First-principles data

1. SrAuP (space group No. 187), strontium-site calcium (Ca_Sr) (site 1 of 2), 1/12 substitution: PBEsol energy of substitution 0.15 eV
2. Mg3Cd3S4Te2 (space group No. 156), tellurium-site antimony (Sb_Te) (next to 3 Cd and 1 Mg), 1/8 substitution: PBEsol energy of substitution 1.29 eV
3. La2Ni9Si (space group No. 65), lanthanum-site yttrium (Y_La), 1/6 substitution: PBEsol energy of substitution -0.38 eV
4. BaRh2GaAs (space group No. 107), arsenic-site phosphorus (P_As), 1/5 substitution: PBEsol energy of substitution -0.58 eV
5. pseudobrookite-type Al2TiO5, titanium-site scandium (Sc_Ti), 1/6 substitution: PBEsol energy of substitution 1.83 eV
6. In2GaAl3P6 (space group No. 156), indium-site silicon (Si_In) (site 1 of 2), 1/6 substitution: MS1 (remark: doubtful: it includes the strain energy of another functional's geometry) energy of substitution 0.90 eV
7. C11b Cr2Al (space group No. 139), chromium-site lutetium (Lu_Cr), 1/18 substitution: PET-OMat-S (machine-learned potential) energy of substitution 2.35 eV
8. ScHfZr2N (space group No. 10), scandium-site bismuth (Bi_Sc), 1/6 substitution: r²SCAN energy of substitution -0.20 eV